First-principles data

According to r2SCAN+rVV10, HfCl4 adsorbed on Si(100)-(2×1), with one OH and one H on each dimer, and every OH on the same side of the row (coverage 0.85 per nm², intact) has a shortest bond from adsorbate Hf to surface O of 2.37 Å and a largest change in Hf-Cl bond length on adsorption of 0.108 Å. At the r2SCAN+rVV10 level, HfCl4 adsorbed on hydroxylated α-Al2O3(0001), with 5.1 terminal OH and 5.1 bridging OH per nm² (coverage 0.73 per nm², intact) (remark: a bond of the surface opens) shows a shortest bond from adsorbate Hf to surface O of 2.29 Å, a shortest hydrogen bond (O-H···Cl, from the surface's H to the acceptor) of 2.19 Å and a largest change in Hf-Cl bond length on adsorption of 0.146 Å. According to r2SCAN+rVV10, HfI4 adsorbed on α-cristobalite SiO2(101) with 4.9 single silanols per nm² (coverage 0.61 per nm², intact) has a shortest bond from adsorbate Hf to surface O of 2.28 Å, a shortest hydrogen bond (O-H···I, from the surface's H to the acceptor) of 2.81 Å and a largest change in Hf-I bond length on adsorption of 0.123 Å. At the r2SCAN+rVV10 level, Hf(OEt)4 adsorbed on TiN(111), with a full layer of O in the places of the next N, and H on one O in three (non-dissociative adsorption, θ = 0.62 nm⁻²) (remark: an idealized termination; at best metastable, as a reacted form is lower in r2SCAN+rVV10) shows a shortest bond from adsorbate Hf to surface O of 2.17 Å, a shortest hydrogen bond (O-H···O, from the surface's H to the acceptor) of 1.42 Å, a largest change in Hf-O bond length on adsorption of 0.096 Å and a largest change in C-O bond length on adsorption of 0.028 Å. At the rev-vdW-DF2 level, HfI₄ over Ir(111) partly covered by a (2×2) O adlayer of one-quarter monolayer in fcc threefold hollows (non-dissociative adsorption, θ = 0.98 nm⁻²) (remark: partly dissociated, with a bond stretched by over 18%; at best metastable, as a reacted form is lower in r2SCAN+rVV10; a bond of the surface opens) shows a shortest bond from adsorbate Hf to surface O of 1.87 Å.